r2SCAN+rVV10 predicts that AgCuAs₂Se₄ (space group Fmm2, #42) has an ε′(633 nm) of -7.0 and an imaginary part of the relative permittivity at 633 nm of 14.
r2SCAN gives CsPtSn₂ (space group Cmcm, #63) an ε′(633 nm) of 0.26 and an imaginary part of the relative permittivity at 633 nm of 14.